Simulation summary

1. Cu2InGaO4 (space group P-3m1): DFT (PBE) lowest optical phonon frequency at Γ (imaginary shown as negative) 47.37 cm-1
2. h-boron nitride, +2% uniaxial strain along [1-100]: vdW-DF-cx lowest optical phonon frequency at Γ (imaginary shown as negative) 52.65 cm-1
3. Sn2GeSiO8 (space group Cmmm), +1.2% uniaxial strain along [001]: DFT (PBEsol) lowest optical phonon frequency at Γ (imaginary shown as negative) 119.6 cm-1, orientationally averaged electronic relative permittivity ε<sub>r</sub>,∞ 4.413, isotropically averaged refractive index n(λ → ∞) 2.101
4. niobium diselenide (NbSe<sub>2</sub>), 2D sheet, -2.4% biaxial strain in its plane: DFT (PBE) lowest optical phonon frequency at Γ (imaginary shown as negative) 127.8 cm-1
5. monoclinic palladium(II) chloride (PdCl<sub>2</sub>) (space group C2/m): r²SCAN+rVV10 lowest optical phonon frequency at Γ (imaginary shown as negative) 52.02 cm-1
6. cubic SnInNi<sub>2</sub> (space group Fm-3m): MACE-MPA-0 (machine-learned potential) lowest optical phonon frequency at Γ (imaginary shown as negative) 54.84 cm-1
7. trigonal TaCr<sub>3</sub>CN<sub>3</sub> (space group P3m1): PET-MAD-S 1.6 (machine-learned potential) lowest optical phonon frequency at Γ (imaginary shown as negative) 138.0 cm-1
8. SrLi2Si2 (space group I4/mmm): DFT (PBE) lowest optical phonon frequency at Γ (imaginary shown as negative) 126.5 cm-1
9. WSe3 (space group P4/ncc): DFT (PBE) (remark: doubtful: it relaxed to a cell whose proportions differ from the given one's by over 8%) lowest optical phonon frequency at Γ (imaginary shown as negative) -31.10 cm-1
10. tetragonal tungsten trioxide (WO<sub>3</sub>) (space group P4/nmm), +3% uniaxial strain along [110]: PET-MAD-S 1.6 (machine-learned potential) lowest optical phonon frequency at Γ (imaginary shown as negative) -289.6 cm-1
11. orthorhombic ordered Ba<sub>0.5</sub>Sr<sub>0.5</sub>TiO<sub>3</sub> (space group Amm2): DFT (PBEsol) lowest optical phonon frequency at Γ (imaginary shown as negative) -50.89 cm-1, orientationally averaged electronic relative permittivity ε<sub>r</sub>,∞ 6.172, isotropically averaged refractive index n(λ → ∞) 2.484 [expt.: Ba0.5Sr0.5TiO3 (alloy, Pm-3m): electronic permittivity 5.37 (298 K, square of refractive index, film deposited at 0% OMR, refractive index squared), refractive index 1.97 (film, at 800 nm)]
12. Ga3AlP3Sb (space group P3m1): DFT (PBEsol) lowest optical phonon frequency at Γ (imaginary shown as negative) 42.87 cm-1